Crystal, Space group, Method, Formation energy per atom [eV/atom]
SrLaCrRuO6, P21, r²SCAN, -2.6
NbSbSc, "I4/mmm, No. 139", r²SCAN, -0.7
delafossite AgCrO2, R-3m, r2SCAN+U+rVV10, -1.6
Ba₃Er₂O₆, "C2/m, No. 12", HSE06, -2.9
CaCoSi, P4/nmm, PBEsol, -0.6
LiPSr, "P6₃/mmc, No. 194", r2SCANh, -1.2
Co₃FeO₄, "P2₁, No. 4", r2SCAN+U, -1.3
naldrettite (Pd₂Sb), -, r²SCAN, -0.4
CuFePt₂, "Cmmm, No. 65", r²SCAN, -0.3
CrMg₂Mn₃O₈, "C2/m, No. 12", r²SCAN, -2.4
CdLi₂P₂Zn, "R3m, No. 160", HSE06, -0.6
MnNi₂Rb₂Se₄, "Fmmm, No. 69", r2SCAN+rVV10, -0.8